Calculated properties

r2SCAN+rVV10//rev-vdW-DF2 gives the bond scission of adsorbed CH₃CH(CH₂)OH that gives CH₃C(CH₂)OH* and H* on cobalt (0001) (remark: the same calculation in rev-vdW-DF2 missed its lab check) an activation barrier from the adsorbed reactant of 0.22 eV. RPBE-D3//r2SCAN+rVV10 predicts that adsorbed RuO₄ on amorphous SiO₂ at an OH coverage of 4.1 groups per nm² (molecular adsorbate, areal density 0.69 nm⁻²) (remark: the same calculation in r2SCAN+rVV10 missed its lab check; one small patch, and a learned potential made the glass; the surface is metastable, as it has a lower form) has an adsorption energy (negative if bound) of -0.63 eV.